Within harmonic transition-state theory on r2SCAN+rVV10//rev-vdW-DF2, the reaction (CH3)2NNH2* → N(CH3)2* + NH2* on Mo(110) (remark: the same calculation in rev-vdW-DF2 missed its lab check on barriers) is found to have a log10 of the forward rate constant in s⁻¹ (200 °C) of 9.6, a log10 of the forward rate constant in s⁻¹ (300 °C) of 10.3, a log10 of the forward rate constant in s⁻¹ (400 °C) of 10.8, a log10 of the backward rate constant in s⁻¹ (300 °C, per site at unit coverages) of -12.4 and a log10 of the reaction probability per collision from the gas (300 °C) of 0.0.
the reaction Ru(C2H5)* → Ru(C2H4)* + H* on Ru(0001) was studied in harmonic transition-state theory on rev-vdW-DF2 (remark: this method missed its lab check on barriers; the barrier may be too low, as DFT didn't follow the whole path), where its log10 of the forward rate constant in s⁻¹ (200 °C) equals 11.9, its log10 of the forward rate constant in s⁻¹ (300 °C) equals 12.1, its log10 of the forward rate constant in s⁻¹ (400 °C) equals 12.2 and its log10 of the backward rate constant in s⁻¹ (300 °C, per site at unit coverages) equals 8.9.